Computed values

We ran optB88-vdW//r2SCAN+rVV10 on the reaction [C4H8O]* + Ru(PhEt)(Et-chd) → [C4H8O]Ru(PhEt)* + Et-chd (Ru(PhEt)(Et-chd) = (1-ethyl-1,4-cyclohexadiene)(ethylbenzene)ruthenium) at a full inhibitor layer of butanal (bound by butanal → C4H8O*; 0.9 per nm²) on a-Si3N4 with 4.3 NH2/nm² and 4.3 NH/nm² (A = 1.16 nm² per cell) (remark: not checked against measurements; a spectator ligand has slipped on or left its metal; from a constrained structure, not a true saddle; its edge-sharing tetrahedra may be unusually reactive; one patch of a glass that a learned potential made; the constraint may raise the top; the slab has a lower form) and found that its TS energy relative to separated reactants is 2.30 eV and its activation energy from the adsorbed state is 3.60 eV. We ran ωB97M-V//r2SCAN+rVV10 on the reaction HfCl4 → HfCl3* + Cl* at a full inhibitor layer of butanethiol (bound by BuSH → C4H9S* + H*; 0.7 per nm²) on dried amorphous SiO2, with strained, exposed Si and 1.4 free OH per nm² (1.45 nm² cell) (remark: not checked against measurements; from a constrained structure, not a true saddle; one patch of a glass that a learned potential made; the slab has a lower form) and found that its TS energy relative to separated reactants is -1.00 eV, its activation energy from the adsorbed state is 0.17 eV and its TS energy on the inhibited surface relative to that on the uninhibited surface, each at its best site is 0.07 eV. When the reaction [C6H13S]* + MoO2Cl2 → Cl* + [C6H13S]MoO2Cl at a full inhibitor layer of hexanethiol (bound by HexSH + OH* → C6H13S* + H2O; 4.5 per nm²), less one molecule per cell, on amorphous Al2O3 with 7.2 OH per nm² (1.11 nm² cell) is calculated with HSE06-D3(BJ)//r2SCAN+rVV10 (remark: not checked against measurements; from a constrained structure, not a true saddle; one patch of a glass that a learned potential made; the products lie above the transition state; the slab has a lower form; the top may be a constrained point on the way into the layer), the TS energy relative to separated reactants is 0.02 eV. When the reaction O-H* + MoCl5 → O-MoCl4* + HCl at a full inhibitor layer of (dimethylamino)trimethylsilane (bound by SiMe3(NMe2) + H* → SiC3H9* + C2H7N; 2.8 per nm²), less one molecule per cell, on native copper oxide modeled as Cu2O(100) with 5.6 bridging OH nm⁻² (A = 1.43 nm² per cell) is calculated with r2SCAN+rVV10 (remark: not checked against measurements), the TS energy relative to separated reactants is -1.33 eV, the activation energy from the adsorbed state is 1.11 eV, the TS energy on the inhibited surface relative to that on the uninhibited surface, each at its best site is 0.91 eV, the reaction energy to the adsorbed products, relative to the separated reactants is -1.68 eV and the overall reaction energy, separated reactants to separated products is -1.36 eV. We ran rev-vdW-DF2//r2SCAN+rVV10 on the reaction Ru(tmm)(CO)3 → Ru(tmm)(CO)3* (between the inhibitors; Ru(tmm)(CO)3 = tricarbonyl(trimethylenemethane)ruthenium) at a full inhibitor layer of (dimethylamino)trimethylsilane (bound by SiMe3(NMe2) → SiC5H14N* + ½ H2; 2.0 per nm²) on clean W(110) surface (A = 1.48 nm² per cell) (remark: not checked against measurements; the top may be a constrained point on the way into the layer) and found that its TS energy relative to separated reactants is 1.32 eV and its activation energy from the adsorbed state is 1.60 eV. We ran ωB97M-V//r2SCAN+rVV10 on the reaction HfCl4 → HfCl3* + Cl* at a full inhibitor layer of trimethoxy(phenyl)silane (bound by SiPh(OMe)3 + H* → SiC8H11O2* + CH4O; 2.5 per nm²) on amorphous HfO2 with 6.7 OH per nm² (1.19 nm² cell) (remark: not checked against measurements; an unconfirmed saddle; one patch of a glass that a learned potential made) and found that its TS energy relative to separated reactants is 0.72 eV, its activation energy from the adsorbed state is 1.88 eV and its TS energy on the inhibited surface relative to that on the uninhibited surface, each at its best site is 3.26 eV. When the reaction Ge-O + HF → Ge-F + H-O of one molecule with one Ge-O bond in vitreous GeO2 (minimum encountered when sampling such bonds) is calculated with rev-vdW-DF2 on r2SCAN+rVV10 geometries (remark: barely checked against measurements; a learned potential made the glass; probably about 0.2 eV too low, to judge by coupled cluster on molecules; the attacked bond doesn't fully break), the relative TS energy ΔETS (w.r.t. the gas-phase reactant and guest-free glass) is -0.12 eV. When the reaction Hf(OtBu)4 → Hf(OtBu)3* + OtBu* (Hf(OtBu)4 = tetrakis(tert-butoxo)hafnium) at a full inhibitor layer of butylphosphonic acid (bound by BuPO3H2 → PC4H10O3* + ½ H2; 5.7 per nm²), less one molecule per cell, on clean Ru(0001) surface (A = 1.57 nm² per cell) is calculated with rev-vdW-DF2//r2SCAN+rVV10 (remark: not checked against measurements; a surface atom is drawn up, over an unknown barrier; from a constrained structure, not a true saddle; the reference layer relaxed to a lower form), the TS energy relative to separated reactants is 7.53 eV, the activation energy from the adsorbed state is 8.29 eV and the TS energy on the inhibited surface relative to that on the uninhibited surface, each at its best site is 9.19 eV.